ordered Sn0.75Ge0.25O (P1) by rVV10 => E_f -1.4 eV/atom
ordered LiCl0.75Br0.25 (Pm-3m), +1.2% biaxial strain in the (001) plane by WC (remark: without LO-TO splitting) => highest optical phonon frequency at Γ 334 cm-1
SrCu (Cmcm) by DFT-HSE06 => atomic volume 30 Å^3/atom
AgKCsSb (Ama2) by DFT-HSE06 => atomic volume 39 Å^3/atom
HfCrSi2C4 (P3m1) by MS-PBEl => E_f 0.1 eV/atom
TiAl3-type Pt3V, -0.75% uniaxial strain along [110] by DFT-r2SCAN => DOS within ~0.2 eV of EF 0.748 states/eV per atom, mean magnitude of the group velocity on the Fermi surface 4.068 10⁵ m/s, near-EF spin polarization 41.21 %, maximum local spin moment 1.303 Bohr magnetons, strain-induced change in total energy 0.946 meV per atom, uniaxial stress (tension positive) -2.865 GPa [measured: unstrained Pt3V (phase not stated): ordered moment = 1 μB (for V, 1.7 K, atomically ordered)]
Mg2Hg2Se3Te (R3m) by DFT-PBEsol => elastic tensor component C44 11.36 GPa, Poisson's ratio (Hill) 0.366, vL (polycrystal) 3.300 km s⁻¹, vt (polycrystal) 1.519 km s⁻¹, ΘD (elastic) 165.7 K
GaTi4B2S (P-6m2) by MACE-MPA-0 (machine-learned potential) => atomic volume 14 Å^3/atom
RhKCs2Cl6 (Fm-3m) by PET-OMat-S (machine-learned potential) (remark: without LO-TO splitting) => highest optical phonon frequency at Γ 302 cm-1
BiCuAg (C2/m) by AM05 => computed band gap Eg 0.0 eV
RuY2LiO6 (P21/c) by AM05 (remark: not the ground state) => maximum local spin moment 1.437 Bohr magnetons
CuNaSe (Cmcm), at 8 GPa by DFT-PBEsol (remark: without LO-TO splitting) => highest optical phonon frequency at Γ 334 cm-1
ThCa2Te3S (Amm2) by r2SCAN+D3(BJ)-ATM => conduction-band effective mass 0.52 mₑ
LaNi2SbAs (Cmcm) by DFT-PBEsol => DOS within ~0.2 eV of EF 0.413 states/eV per atom
CoVGe (P63/mmc), -0.8% biaxial strain in the (0001) plane by vdW-DF3-opt1 (remark: doubtful: the average over energy may be far from the value at the Fermi level itself, and can even change the other way) => DOS within ~0.2 eV of EF 1.040 states/eV per atom
ordered Mg0.75Zn0.25O (P-6m2) by DFT-r2SCAN => unit-cell parameter a 3.477 Å, unit-cell edge length c 8.440 Å, crystallographic density Dx 3.802 g/cm3, average nearest-neighbor distance ⟨dNN⟩ 2.007 Å, minimum first-shell coordination distance d_min of O 2.007 Å, longest O–X distance (X = first-shell neighbor) 2.141 Å
Ca2VI6 (P-31m) by DFT (LDA) => net magnetization 0.3 Bohr magnetons per atom
SiS2 (silicon disulfide) (P3221) by DFT-r2SCAN => softest optical mode frequency at q = 0 (negative if unstable) 64.28 cm-1, orientationally averaged electronic relative permittivity εr,∞ 5.390, zero-frequency electronic refractive index (directional average) 2.322, ne − no 0.117
CaGeN (P4/nmm), +1% uniaxial strain along [001] by MACE-MPA-0 (machine-learned potential) => softest optical mode frequency at q = 0 (negative if unstable) 110.2 cm-1
Pt2ZrS2Te4 (P3m1), +2.25% biaxial strain in the (0001) plane, other dimensions held by DFT-HSE06 => computed band gap Eg 0.0 eV
Hf3PtSe8 (P-3m1), +1.6% biaxial strain in the (0001) plane, other dimensions held by r2SCAN+D3(BJ) => softest optical mode frequency at q = 0 (negative if unstable) 14.03 cm-1
ordered Ir2NiAl0.5In2.5 (I4/mmm) by MACE-MPA-0 (machine-learned potential) => atomic volume 16 Å^3/atom
Ti3N4 (titanium(IV) nitride) (R-3m), on the lattice of Zr3N4 by DFT-r2SCAN => average nearest-neighbor distance ⟨dNN⟩ 2.129 Å, avg. 1NN shell distance (Ti site) 2.146 Å
KSnS3 (P-1) by r2SCAN+D3(BJ) => atomic volume 26 Å^3/atom